Calculations on Fe1 Ga1 Ir1 Mn1 in F-43m with r2SCAN meta-GGA yield a 400–700 nm absorption cross section per volume of a sphere in water in the small-particle limit of 11 μm²/μm³ and a 700–1350 nm absorption cross section per volume of a sphere in water in the small-particle limit of 5.3 μm²/μm³.
Calculations on Fe3 Pd2 in P4/mmm with r2SCAN meta-GGA yield a 400–700 nm absorption cross section per volume of a sphere in water in the small-particle limit of 15 μm²/μm³ and a 700–1350 nm absorption cross section per volume of a sphere in water in the small-particle limit of 4.7 μm²/μm³.
Calculations on Al1 Mg2 Ni3 in P63/mmc with r2SCAN meta-GGA yield a 400–700 nm absorption cross section per volume of a sphere in water in the small-particle limit of 21 μm²/μm³ and a 700–1350 nm absorption cross section per volume of a sphere in water in the small-particle limit of 4.6 μm²/μm³.
With r2SCAN meta-GGA, we obtain for Co4 Mn1 Ti3 in R-3m a 400–700 nm absorption cross section per volume of a sphere in water in the small-particle limit of 7.3 μm²/μm³ and a 700–1350 nm absorption cross section per volume of a sphere in water in the small-particle limit of 4.6 μm²/μm³.
With r2SCAN meta-GGA, we obtain for Al3 La2 Pt5 in Ibam a 400–700 nm absorption cross section per volume of a sphere in water in the small-particle limit of 20 μm²/μm³ and a 700–1350 nm absorption cross section per volume of a sphere in water in the small-particle limit of 5.4 μm²/μm³.
Calculations on Cu1 Pd1 Sn2 in P21/m with r2SCAN meta-GGA yield a 400–700 nm absorption cross section per volume of a sphere in water in the small-particle limit of 14 μm²/μm³ and a 700–1350 nm absorption cross section per volume of a sphere in water in the small-particle limit of 2.7 μm²/μm³.
With r2SCAN meta-GGA, we obtain for Ag3 Cu2 Zn7 in P2/m a 400–700 nm absorption cross section per volume of a sphere in water in the small-particle limit of 12 μm²/μm³ and a 700–1350 nm absorption cross section per volume of a sphere in water in the small-particle limit of 2.8 μm²/μm³.
Calculations on Al1 Au2 Cu3 in Cmmm with r2SCAN meta-GGA yield a 400–700 nm absorption cross section per volume of a sphere in water in the small-particle limit of 26 μm²/μm³ and a 700–1350 nm absorption cross section per volume of a sphere in water in the small-particle limit of 1.8 μm²/μm³.
With r2SCAN meta-GGA, we obtain for Cu2 Ir1 Mg3 in P-3m1 a 400–700 nm absorption cross section per volume of a sphere in water in the small-particle limit of 20 μm²/μm³ and a 700–1350 nm absorption cross section per volume of a sphere in water in the small-particle limit of 2.8 μm²/μm³.
With r2SCAN meta-GGA, we obtain for Ir2 La1 Pt1 Y2 Zn3 in Amm2 a 400–700 nm absorption cross section per volume of a sphere in water in the small-particle limit of 15 μm²/μm³ and a 700–1350 nm absorption cross section per volume of a sphere in water in the small-particle limit of 4.5 μm²/μm³.
With r2SCAN meta-GGA, we obtain for ScIrPtIn in I-4m2 a 400–700 nm absorption cross section per volume of a sphere in water in the small-particle limit of 16 μm²/μm³ and a 700–1350 nm absorption cross section per volume of a sphere in water in the small-particle limit of 3.7 μm²/μm³.
Calculations on Ca4 H12 Rh3 in Im-3m with r2SCAN meta-GGA yield a 400–700 nm absorption cross section per volume of a sphere in water in the small-particle limit of 39 μm²/μm³ and a 700–1350 nm absorption cross section per volume of a sphere in water in the small-particle limit of 14 μm²/μm³.